tetragonal Hf8NiCo3 (space group P4/mmm, tetragonal) / PET-OMat-S (machine-learned potential) / average volume per atom: 17.8 A^3/atom